First-principles data

1. Gd$_{6}$MoO$_{12}$ [R$\bar{3}$]: PBEsol arithmetic mean of the Voigt and Reuss shear moduli 65.07 GPa, E$_{VRH}$ 170.3 GPa, C$_{11}$ 233.7 GPa, C$_{12}$ 119.6 GPa
2. orthorhombic HfSnTe4 [Cmc2_1], Sb at the Te position (site 4 of 4), 1 of 24 replaced: r²SCAN+D3(BJ) unit-cell edge length a 4.026 Å, unit-cell parameter b 16.45 Å, lattice parameter c 11.44 Å, average distance from the dopant site to its 3 nearest neighbors 2.914 Å, ΔV$_{atom}$/V$_{atom}$ -0.679 %
3. Ti$_{2}$TaNbC$_{4}$ [P4mm]: MACE-MPA-0 (machine-learned potential) volume 10.8 A^3/atom
4. Sr$_{4}$Ag [Fmmm]: r²SCAN+rVV10 N(E) within ~0.4 eV of E$_{F}$ 1.021 states/eV per atom
5. Fe$_{2}$Ir$_{5}$Ni$_{2}$, (001)-cut slab, ca. 11 Å thick, in the ordered crystal's own setting, outermost Fe sites occupied by Mn: PBEsol mean distance to the closest neighbouring atom 2.559 Å, thickness d from the bottommost to the topmost atom 9.340 Å, d$_{NN}$ between a substituted site and the rest of the film 2.634 Å
6. CaMgP2Se6 [R3], sheet, 3 layers: MGGAC conduction band minimum below the vacuum level 3.88 eV
7. In$_{2}$Al$_{2}$P$_{3}$Sb [R3m]: HSE06 N(E) within ~0.4 eV of E$_{F}$ 0.034 states/eV per atom
8. YAgCuIn(110) surface [F$\bar{4}$3m], thickness t = 7.1 Å: PET-OMat-S (machine-learned potential) surface energy γ 0.96 J/m^2
9. RuRh$_{2}$Pt(100) surface [I$\bar{4}$m2], thickness t = 9.5 Å: vdW-DF-cx (remark: doubtful) N(E) within ~0.2 eV of E$_{F}$ 1.500 states/eV per atom
10. YCuSi [Pmmm], neutral Cu vacancy (V$_{Cu}$), calculated in a cell of 24 atoms: HSE06 N(E) within ~0.4 eV of E$_{F}$ 0.381 states/eV per atom
11. K$_{2}$NaIrH$_{6}$ [Fm$\bar{3}$m]: SevenNet-l3i5 (machine-learned potential) volume 13.3 A^3/atom
12. CoPt$_{3}$Ni$_{2}$(100) surface [C2/m], thickness t = 19.4 Å: r²SCAN+rVV10 work function 5.11 eV
13. Ca2CrNbO6 [P21/c], (010) surface, 8.2 Å film: HSE12 (remark: not the ground state) ionisation energy 6.42 eV
14. Nb$_{4}$Pd$_{8}$TlInGa$_{2}$ [Fmmm]: HSE06 (remark: doubtful: it includes the strain energy of another functional's geometry) heat of formation -0.44 eV atom⁻¹
15. In$_{3}$GaAl$_{3}$P$_{7}$ [R3m], Mg-on-In substitution (Mg$_{In}$) (site 1 of 3), sublattice concentration 1/9: r2SCAN unit-cell edge length a 3.980 Å, lattice parameter c 68.99 Å, average distance from the dopant site to its 4 nearest neighbors 2.489 Å, ΔV$_{atom}$/V$_{atom}$ -0.511 %
16. ScRhAu$_{2}$(100) surface [I4/mmm], thickness t = 5.8 Å: HSE06 calculated band gap E$_{g}$ 0.00 eV